According to r²SCAN, potassium samarium fluoride (KSmF4) (Pnma) (evaluated at temperature T = 300 K) has a lattice thermal conductivity (a) of 2.7 W/(m K), a lattice thermal conductivity (b) of 4.3 W/(m K) and a lattice thermal conductivity (c) of 1.7 W/(m K). According to r²SCAN+rVV10, Cs2Ag2PaTe4 (C2/m) (at 300 K) has a lattice thermal conductivity (a) of 0.61 W/(m K), a lattice thermal conductivity (b) of 0.61 W/(m K) and a lattice thermal conductivity (c) of 0.44 W/(m K). According to r²SCAN+U, calcium scandium vanadium oxide (CaSc2VO6) (P1) (evaluated at temperature T = 600 K) has a lattice thermal conductivity (a) of 3.4 W/(m K), a lattice thermal conductivity (b) of 3.3 W/(m K) and a lattice thermal conductivity (c) of 3.2 W/(m K). According to r²SCAN+U, MnFeTi(PO4)3 (R3c) (evaluated at temperature T = 600 K) has a lattice thermal conductivity of 1.7 W/(m K), an isotopically pure lattice thermal conductivity of 1.7 W/(m K), a lattice thermal conductivity in 100 nm grains of 1.6 W/(m K), a lattice thermal diffusivity of 0.60 mm²/s, an isochoric heat capacity of 2.90 MJ/(m³ K) and a heat capacity weighted anharmonic linewidth percent of frequency of 7.9. According to r²SCAN+U, CoSnTeO6 (P-31c) (evaluated at temperature T = 600 K) has a lattice thermal conductivity (a) of 4.3 W/(m K), a lattice thermal conductivity (b) of 4.3 W/(m K) and a lattice thermal conductivity (c) of 3.2 W/(m K). At the r²SCAN level, lanthanum yttrium scandium oxide (LaY3Sc4O12) (Pm) (evaluated at temperature T = 300 K) shows a lattice thermal conductivity of 3.0 W/(m K), an isotopically pure lattice thermal conductivity of 3.0 W/(m K), a lattice thermal conductivity in 100 nm grains of 2.2 W/(m K), a lattice thermal diffusivity of 1.1 mm²/s, an isochoric heat capacity of 2.63 MJ/(m³ K) and a heat capacity weighted anharmonic linewidth percent of frequency of 3.5. At the r²SCAN level, SmVO4 (I41/amd) (at 300 K) shows a lattice thermal conductivity (a) of 8.2 W/(m K), a lattice thermal conductivity (b) of 8.2 W/(m K) and a lattice thermal conductivity (c) of 10 W/(m K). According to r²SCAN+rVV10, cesium manganese tin telluride (Cs2MnSnTe4) (Fddd) (evaluated at temperature T = 300 K) has a lattice thermal conductivity (a) of 0.78 W/(m K), a lattice thermal conductivity (b) of 0.34 W/(m K) and a lattice thermal conductivity (c) of 0.27 W/(m K). According to r²SCAN+rVV10, ZrSnSe4 (Imm2) (at 600 K) has a lattice thermal conductivity of 1.5 W/(m K), an isotopically pure lattice thermal conductivity of 1.5 W/(m K), a lattice thermal conductivity in 100 nm grains of 1.2 W/(m K), a lattice thermal diffusivity of 0.95 mm²/s, an isochoric heat capacity of 1.55 MJ/(m³ K) and a heat capacity weighted anharmonic linewidth percent of frequency of 7.2. According to r²SCAN, YAlTiO5 (Pbam) (at 600 K) has a lattice thermal conductivity (a) of 3.0 W/(m K), a lattice thermal conductivity (b) of 4.5 W/(m K) and a lattice thermal conductivity (c) of 4.3 W/(m K). At the r²SCAN level, calcium copper ruthenium oxide (Ca2CuRuO6) (P21/c) (evaluated at temperature T = 600 K) shows a lattice thermal conductivity (a) of 2.4 W/(m K), a lattice thermal conductivity (b) of 2.4 W/(m K) and a lattice thermal conductivity (c) of 2.6 W/(m K). At the r²SCAN+U level, TbCoO3 (Pnma) (at 300 K) shows a lattice thermal conductivity of 10 W/(m K), an isotopically pure lattice thermal conductivity of 10 W/(m K), a lattice thermal conductivity in 100 nm grains of 5.8 W/(m K), a lattice thermal diffusivity of 3.3 mm²/s, an isochoric heat capacity of 3.02 MJ/(m³ K) and a heat capacity weighted anharmonic linewidth percent of frequency of 1.4.